orthorhombic LaCu6Ga6 in Immm by r2SCAN -> 4s orbital population per Ga atom (occupied states) 1.2, centre of gravity of the occupied Ga 4s states with respect to the Fermi energy -6.54 eV, 4p orbital population per Ga atom (occupied states) 2.3, centre of gravity of the occupied Ga 4p states with respect to the Fermi energy -3.84 eV
orthorhombic Ba(AsF3)(AsF6)2 in P212121 by r2SCAN -> main component V_zz of the EFG tensor at Ba 2.24 ×10²¹ V/m², EFG asymmetry (Ba) 0.92, Ba quadrupolar coupling constant C_Q (absolute value) 12.8 MHz, Ba NQR frequency ν_NQR (highest line) 7.25 MHz
orthorhombic Cs2KLiSe2 in Ibam by r2SCAN+rVV10 -> Li–Se nearest-neighbor distance 2.76 angstrom, K–Se nearest-neighbor distance 3.16 angstrom, Cs–Se nearest-neighbor distance 3.51 angstrom
monoclinic RbCoBr2F in P21/m by r2SCAN+U+rVV10 -> VB1–VB2 splitting in the spin channel of the VBM 0.01 eV
monoclinic K3Cu2ZnF9 in C2 by r2SCAN+U -> volume 13 Å³ per atom
hexagonal Sc3Ir2CuAl3 in P-62m by r2SCAN -> small-sphere absorption in water over the 400–700 nm range 15 μm²/μm³, small-sphere absorption in water over the 700–1350 nm range 5.3 μm²/μm³
orthorhombic BaYCrO4 in Pnma by r2SCAN+U -> bandgap pressure coefficient α_P -2.2 meV/GPa, calculated dE_g/d ln V 0.32 eV, calculated hydrostatic deformation potential of the lowest direct gap (dE/d ln V) 0.32 eV, fractional change in magnetic moment per fractional change in volume 0.22, modulus of hydrostatic compression 143 GPa
monoclinic TiSn(PO4)2 in P21/m by r2SCAN+rVV10 -> ratio of bulk modulus to shear modulus 2.13, speed of sound (longitudinal) 4.94 km s⁻¹, transverse elastic wave velocity v_t 2.65 km s⁻¹, Debye velocity 2.96 km s⁻¹, Debye temperature T_D 374 K, lower limit of lattice thermal conductivity 1.0 W/m-K
trigonal TlMnSbI6 in P312 by r2SCAN+U+rVV10 shifted to the HSE06 gap -> n(0) 2.46, high-frequency dielectric constant 6.08, 589 nm refractive index 2.76, optical birefringence (λ → ∞) 0.042, refractive-index anisotropy at 589 nm 0.069, photon energy hν at the 1 per micron onset of direct absorption 2.77 eV
trigonal NiIr2F9 in P321 by r2SCAN+U -> bulk elastic modulus 42 GPa
double perovskite La2CoTiO6 by r2SCAN+U -> mean Bader atomic volume of lanthanum 17.5 Å³, mean Bader atomic volume of cobalt 8.8 Å³, mean Bader atomic volume of titanium 6.6 Å³, mean Bader atomic volume of oxygen 12.2 Å³
rhombohedral TlRu(PO4)2 in R-3 by r2SCAN -> formation enthalpy -1.8 eV per atom
Cu6TiMoSe8 in P-42m by r2SCAN -> mean Bader atomic volume of copper 14.6 Å³, mean Bader atomic volume of titanium 10.0 Å³, mean Bader atomic volume of molybdenum 14.9 Å³, mean Bader atomic volume of selenium 29.8 Å³
tetragonal CaNi2P2 in P4/nmm by r2SCAN -> worst-axis ρ_0λ 20.1 ×10⁻¹⁶ Ω m²
monoclinic Au4In2Si in P21/m by r2SCAN -> ε′(633 nm) -19, ε_2 at 633 nm 22
SrMn3O6 in Cc by HSE06 -> max. abs. magnetic moment per Mn atom (within atomic spheres) 3.34 Bohr magnetons
hexagonal YZn3N3 in P63/mmc by r2SCAN -> second-order elastic constant C11 297 GPa, second-order elastic constant C12 113 GPa, second-order elastic constant C13 75.3 GPa, second-order elastic constant C33 289 GPa, second-order elastic constant C44 76.0 GPa
tetragonal Ba5AgZn2 in I4/mcm by r2SCAN -> 5p orbital population per Ba atom (occupied states) 6.0, centre of gravity of the occupied Ba 5p states with respect to the Fermi energy -14.57 eV, 4d orbital population per Ag atom (occupied states) 9.9, centre of gravity of the occupied Ag 4d states with respect to the Fermi energy -4.78 eV, 3d orbital population per Zn atom (occupied states) 10, centre of gravity of the occupied Zn 3d states with respect to the Fermi energy -7.27 eV
tetragonal BaCoIn6 in P4/mmm by r2SCAN -> formation enthalpy -0.3 eV per atom
ThBiSb in P4/nmm by r2SCAN+rVV10 -> small-sphere absorption in water over the 400–700 nm range 12 μm²/μm³, small-sphere absorption in water over the 700–1350 nm range 7.7 μm²/μm³
monoclinic TiSiTe6 in C2/m by r2SCAN+rVV10 -> electron effective mass along the b axis 0.28 m_e, effective mass of electrons at an angle of 12° to the crystallographic c axis 0.34 m_e, m_e* at 12° from the (100) plane normal 1.7 m_e
triclinic TiF4 in P-1 by r2SCAN+rVV10 -> energy above the hull (EAH) 31 meV per atom, cohesive energy 5.32 eV per atom, mass density 3.21 g/cm³; vs measured: TiF4 (Pnma): cohesive energy 5.06 eV per atom (heats of formation), density 2.84 g/cm³ (powder, 283 K)
hexagonal LiRaSb in P63/mmc by r2SCAN+rVV10 -> energy above the hull (EAH) 0.0 meV per atom, cohesive energy 3.08 eV per atom, mass density 5.79 g/cm³, ΔE_f with SOC -1.057 eV per atom
triclinic K2HgAcF8 in P-1 by r2SCAN -> hole effective mass m_h* at 2° to the [10−1] axis 19 m_e, hole effective mass m_h* at 25° from [100] 44 m_e
Ag5MnTe6 in C2/m by r2SCAN+rVV10 -> Mn–Te nearest-neighbor distance 2.76 angstrom, Ag–Te nearest-neighbor distance 2.84 angstrom
tetragonal Co2Zn in I4/mmm by r2SCAN -> reflection dip wavelength λ_dip 630 nm, reflectivity at the bottom of the spectral dip 56 %
monoclinic GeAsP in P21 by r2SCAN+rVV10 -> second-order elastic constant C44 28.0 GPa, second-order elastic constant C55 26.6 GPa, second-order elastic constant C66 62.1 GPa, second-order elastic constant C15 -0.4 GPa, second-order elastic constant C25 0.5 GPa, second-order elastic constant C35 0.9 GPa
orthorhombic YSc2Ni in Immm by r2SCAN -> main component V_zz of the EFG tensor at Ni 3.92 ×10²¹ V/m², EFG asymmetry (Ni) 0.99, Ni quadrupolar coupling constant C_Q (absolute value) 15.4 MHz, Ni NQR frequency ν_NQR (highest line) 8.85 MHz
orthorhombic Nb5Ir in Cmmm by r2SCAN -> plasma frequency ω_p 5.56 eV, Fermi velocity v_F (rms) 6.21 ×10⁵ m/s, electrical resistivity times electron MFP 10.9 ×10⁻¹⁶ Ω m², lowest free-carrier plasma energy 4.53 eV, Drude plasma energy (maximum over directions) 6.30 eV, resistivity–mean free path product along the best axis 8.47 ×10⁻¹⁶ Ω m²
trigonal Sc2CHF in P3m1 by r2SCAN -> mean Bader atomic volume of scandium 9.5 Å³, mean Bader atomic volume of carbon 17.1 Å³, mean Bader atomic volume of hydrogen 8.6 Å³, mean Bader atomic volume of fluorine 12.7 Å³
C3H7O5P in P21/c by r2SCAN+rVV10 -> electron effective mass along the b axis 2.0 m_e
W2MoMn3B4 in Amm2 by r2SCAN -> Fermi-level DOS projected onto W 5d orbitals (per eV per W atom) 0.41, Fermi-level DOS projected onto Mo 4d orbitals (per eV per Mo atom) 0.32, Fermi-level DOS projected onto Mn 3d orbitals (per eV per Mn atom) 0.49, Fermi-level DOS projected onto B 2p orbitals (per eV per B atom) 0.065